First-principles data

Mg4VO5 (I4/m, #87); HSE06; average volume per atom: 9 Å3/atom
(0 1 0) monoclinic Nb6C5 surface; BEEF-vdW, on RPBE's structures; ΔE_ads of H* (DFT, BEEF-vdW): -0.61 eV; OH adsorption energy (BEEF-vdW): -1.11 eV; difference in adsorption energies (H minus OH) at the BEEF-vdW level: 0.50 eV
Y6Bi17CrO36 (P1); r²SCAN (remark: the magnetic order is undecided); largest site-resolved magnetic moment: 2.39 μ_B; magnetic polarization J: 0.03 T; energetic preference for ferromagnetism over the lowest-lying alternative ordering: 0.0 meV per magnetic atom
TbTi2Ga4 (I4/mmm, #139); revTPSS (remark: 4f moments left out); magnetic moment: 0.0 μ_B/atom
Ge4TeS3 (P-1, #2); r2SCAN+D4; theoretical energy band gap: 1.1 eV
ErCuW2O8 (P-1, #2); HSE06 (remark: 4f levels left out); theoretical minimum direct band gap: 2.54 eV; theoretical SOC-corrected band gap: 2.30 eV
Mg7BeAl16Ge8N32 (I-42m); r2SCANh; magnetic moment: 0.0 μ_B/atom
YTa3N6 (P21/m, #11); HSE06; theoretical energy band gap: 1.0 eV